First-principles data

r²SCAN run on As substituting for Si at the Σ13 (510)[001] symmetric tilt grain boundary in diamond-cubic Si, substituting on the most open Si site, charge 0, one solute atom per 1.51 nm² (remark: not checked against measurements; a carrier is delocalized, so it depends on the cell's size) finished: dopant or impurity segregation energy, bulk Si substitutional site as zero (negative if trapped) = -0.02 eV